First-principles data

Calculations on Mn3CoNi4Al8 (space group I4/mmm) with PBEsol yield a total magnetic moment per atom of 0.30 μ_B/atom. Calculations on the (110) facet of Sc2CrF8 (space group C2/m) (d_slab = 5.1 Å) with HSE06 yield a total magnetic moment per atom of 0.36 μ_B/atom. With PBEsol, we obtain for the (100) surface of MnAu2Ag6 (space group C2/m) (11.7 Å film) a total magnetic moment per atom of 0.46 μ_B/atom. With HSE06, we obtain for MnBr2 (space group P63mc) a total magnetic moment per atom of 1.67 μ_B/atom.